Simulation summary

With GGA-PBE, we obtain for BiMn3F12 (space group R-3) a largest atomic moment of 3.19 μB, a magnetisation of 0.53 T and a lead of parallel spins over the best other order of 14.6 meV per magnetic atom.

With r²SCAN, we obtain for monoclinic Li5Cr2RuO8 (space group C2, #5) a net moment of 0.0 μB per atom.

Calculations on cubic SrNiO3 (space group Pm-3m, #221) with r²SCAN yield a calculated band gap of 0.0 eV.

With GGA-PBE, we obtain for trigonal POF3 (space group P-3m1, #164) a volume of 19 Å³ per atom.

With HSE06, we obtain for monoclinic Cs3LuCl6 (space group P21/c, #14) a calculated band gap of 6.5 eV.

With r2SCAN+U, we obtain for monoclinic Li2Ni2TiO5 (space group C2/c, #15) an energy of formation of -2.2 eV per atom.

With LDA, we obtain for tetragonal NaBaFe2O6 (space group P4/mmm, #123) (compare: mixture) a calculated band gap in LDA of 0.00 eV.

With HSE06, we obtain for Co2IO6 (space group R3) a calculated band gap of 3.0 eV.

Calculations on Zr2CuAl3 (space group P63/mmc) (no spin) with r²SCAN yield an energy of formation of -0.6 eV per atom.

Calculations on cubic LaRhH6 (space group F-43m, #216) with HSE06 yield a calculated least direct gap of 3.99 eV.

Calculations on Na3ThCl7 (space group P63mc) (species: Cl2) with r2SCAN+rVV10 yield an energy to give off Cl2 of 6.47 eV per molecule and a mass that the first step gives off as Cl2 of 25.8 %.

With r2SCAN+rVV10, we obtain for BiPdO2Cl (space group I4mm) a volume of 16 Å³ per atom.

Calculations on rhombohedral HfSeS (space group R-3m, #166) with r2SCAN+rVV10 yield a volume of 24 Å³ per atom.

Calculations on rhombohedral Na2Mg6O7 (space group R-3m, #166) with r²SCAN yield an energy of formation of -2.5 eV per atom.

With r²SCAN, we obtain for orthorhombic K2Mn4GeS3 (space group Amm2, #38) an energy of formation of -0.9 eV per atom.

Calculations on orthorhombic Ru2B (space group Pnnm, #58) with GGA-PBE yield a density of 9.93 g/cm³, an energy above competing phases of 215 meV/atom, a cohesive energy of 6.59 eV/atom and a states at Fermi level of 0.99 per eV per atom.